Simulation summary

compound	symmetry	case	theory	remark	result
monoclinic SnGaInAu<sub>3</sub>	P2<sub>1</sub>/m, monoclinic	neutral antisite Sn on the Ga sublattice, 24-atom cell, from the pure elements	r2SCAN+SOC	doubtful: it includes the strain energy of another functional's geometry	formation energy 0.4 eV
tetragonal CdGeN<sub>2</sub>	I-42d, tetragonal	(110) surface, 8.6 Å film	HSE06	-	ionization potential 6.1 eV
tetragonal InZn<sub>2</sub>LaMg	I-4m2, tetragonal	(100) surface, 8.8 Å film	r2SCAN	-	surface energy 1.1 J/m²
Mg15Sc	P-6m2	neutral Mg vacancy (site 5 of 5), 48-atom cell, Sc-rich	PBEsol	-	formation energy 1.0 eV
monoclinic NbAsTe	C2/m, monoclinic	-	PBEsol	-	volume 21 Å³ per atom
In5ScN6	Pmm2	-	r2SCAN	-	volume 15 Å³ per atom
mitrofanovite Pt<sub>3</sub>Te<sub>4</sub>	-	Ir at the Pt position (next to 3 Pt and 3 Te), 16.7% Ir	r2SCAN	-	lattice constant a 4.001 Å; lattice constant c 37.11 Å; mean distance from the doped site to its 6 nearest neighbours 2.668 Å; change in volume per atom 0.167 %
HfNb3C2N2	Cm	-	OFR2	doubtful: it includes the strain energy of another functional's geometry	formation energy -1.1 eV per atom
AuAlS2	R-3m	(10-10) surface, 10.2 Å film	PBEsol	-	ionization potential 5.7 eV
Ag2Ge4As3P3	P1	-	r2SCAN	-	formation energy 0.0 eV per atom
trigonal SnFe<sub>5</sub>	P-3m1, trigonal	-	PBEsol+DMFT	-	largest lasting moment of a d shell in the paramagnet 2.276 μB; largest instantaneous moment of a d shell 2.576 μB
tetragonal Al<sub>2</sub>ZnW	I-4m2, tetragonal	(100) surface, 5.5 Å film	r2SCAN	-	surface energy 2.4 J/m²
MoPt2Cu	P4/mmm	(110) surface, 3.9 Å film	r2SCAN+SOC	-	work function 5.1 eV
rhombohedral InHf<sub>2</sub>C	R3m, rhombohedral	(11-20) surface, 8.2 Å film	r2SCAN	-	density of states within about 0.2 eV of the Fermi level 0.606 states/eV per atom
tetragonal Al<sub>4</sub>GaN<sub>5</sub>	I4/m, tetragonal	-	vdW-DF3-opt2	doubtful	hole mass (harmonic mean over directions) 0.596 m_e
monoclinic NiMoB<sub>2</sub>	P2<sub>1</sub>/m, monoclinic	-	r2SCAN	-	shortest distance between two atoms 1.731 Å
Mg2LaPt2	P4/mmm	neutral La-on-Mg antisite, 30-atom cell	r2SCAN	-	density of states within about 0.4 eV of the Fermi level 0.557 states/eV per atom
Sc4SSe5	C2/m	neutral Sc vacancy (next to 1 S and 5 Se), 30-atom cell, from the pure elements	PBEsol	-	formation energy 5.5 eV
monoclinic BiMnCuSe<sub>3</sub>	P2<sub>1</sub>/m, monoclinic	(010) surface, 5.9 Å film	PBEsol	not the ground state	largest spin moment on one atom 3.542 μB
monoclinic Al<sub>5</sub>Ti	C2/m, monoclinic	-	HSE06	-	calculated band gap 0.0 eV
monoclinic Ti<sub>2</sub>Zr<sub>2</sub>Hf<sub>3</sub>N<sub>7</sub>	C2/m, monoclinic	(001) surface, 13.9 Å film	PBEsol	-	surface energy 2.4 J/m²
orthorhombic SnMgSr	Pnma, orthorhombic	(010) surface, 9.7 Å film	HSE06	-	ionization potential 3.2 eV
monoclinic SnHgAg<sub>2</sub>SSe<sub>3</sub>	Cm, monoclinic	Cd at the Hg position, 1 in 4	PBEsol	-	substitution energy -0.7 eV
cubic ZnAg<sub>4</sub>La	F-43m, cubic	Li at the Ag position, 1 in 16	r2SCAN	-	lattice constant a 7.865 Å; mean distance from the doped site to its 6 nearest neighbours 2.668 Å; change in volume per atom -0.762 %
trigonal Ag<sub>2</sub>RhMg<sub>3</sub>	P-3m1, trigonal	(10-10) surface, 3.9 Å film	HSE06	-	calculated band gap 0.0 eV
tetragonal TaScBa<sub>2</sub>O<sub>6</sub>	P4/mmm, tetragonal	neutral O vacancy (next to 2 Ta), 40-atom cell, from the pure elements	r2SCAN	-	formation energy 6.8 eV
tetragonal MnTl<sub>2</sub>SiSe<sub>4</sub>	I-42m, tetragonal	(100) surface, 11.9 Å film	PBEsol+DMFT	not the ground state	largest lasting moment of a d shell in the paramagnet 4.812 μB; largest instantaneous moment of a d shell 4.832 μB
Ga5P4Sb	Cm	(010) surface, 7.9 Å film	HSE12	-	ionization potential 5.8 eV
hexagonal Mo<sub>2</sub>WZrS<sub>8</sub>	P-6m2, hexagonal	neutral S vacancy (site 2 of 4), 36-atom cell	r2SCAN+rVV10	-	mean outward shift of the defect site's first shell of neighbours -0.011 Å; largest shift of a host atom 0.066 Å
triclinic Ga<sub>3</sub>ZnLa	P-1, triclinic	neutral Ga vacancy (5-fold site), 30-atom cell	r2SCAN	-	density of states within about 0.4 eV of the Fermi level 0.337 states/eV per atom
hexagonal CuPtBa	P-6m2, hexagonal	neutral antisite Pt on the Cu sublattice, 24-atom cell, from the pure elements	PET-OMAD-S (machine-learned potential)	-	formation energy -0.5 eV
trigonal Al<sub>3</sub>Cu<sub>2</sub>RhHf<sub>3</sub>	P31m, trigonal	Ru at the Rh position, 1 in 6	PBEsol	-	density of states within about 0.4 eV of the Fermi level 0.670 states/eV per atom